DFT results

We ran r²SCAN on the (331) surface of MgCd$_{3}$Se$_{4}$ (space group P-43m) and found that its surface energy is 0.5 J/m2.